DFT results

compound & case & functional & avg. bond length (stretching bonds) [Å] \\
\hline
α-cristobalite SiO$_2$(101) with a single-silanol density of 4.9 nm⁻² & band of the Si-O stretch of O bonded to Hf and Si (mixed with the Hf-O stretch of O bonded to Hf and Si; one mode per cell) at the reacting site before the step Hf-O-H* + Zr(NMe2)4 → Hf-O-Zr(NMe2)3* + HNMe2 (earlier: HfCl4 binds at O-H and loses Cl as HCl, then H2O replaces the grafted group's Cl with OH, releasing HCl (three times)), 1.6 nm² cell & rev-vdW-DF2 & 1.621 \\